Simulation summary

We ran r2SCAN+rVV10 on AuBr2 (P-1) and found that its splitting of the top two valence bands is 0.08 eV.
We ran r²SCAN on Ca$_3$NbN$_3$ (Cmcm) and found that its splitting of the top two valence bands is 0.00 eV.
We ran r²SCAN on K2CeUN4 (P2/m) and found that its splitting of the top two valence bands is 0.40 eV.
We ran r2SCAN+rVV10 on Cs3CaGe2Br9 (P-3m1) and found that its splitting of the top two valence bands is 1.28 eV.
We ran r²SCAN on half-Heusler HfNiPb and found that its splitting of the top two valence bands is 0.00 eV.
When VNCl$_4$ (P$\bar{1}$) is calculated with r2SCAN+U+rVV10, the splitting of the top two valence bands is 0.06 eV.
When Pb$_5$Zr$_3$Ti$_2$O$_{15}$ (PZT 60/40) (Cm) is calculated with r²SCAN, the splitting of the top two valence bands is 0.12 eV.
When Cs6AlAs3 (P21/m) is calculated with r2SCAN+rVV10, the splitting of the top two valence bands is 0.01 eV.
When Zr$_3$WN$_6$ (Cmc2$_1$) is calculated with r²SCAN, the splitting of the top two valence bands is 0.05 eV.
We ran r2SCAN+rVV10 on KAg2TaSe4 (Ama2) and found that its splitting of the top two valence bands is 0.07 eV.
When C14H18Cl2N6O6Pd (P-1) is calculated with r2SCAN+rVV10, the splitting of the top two valence bands is 0.08 eV.
We ran r²SCAN on CaLaAgF6 (P3) and found that its splitting of the top two valence bands is 0.00 eV.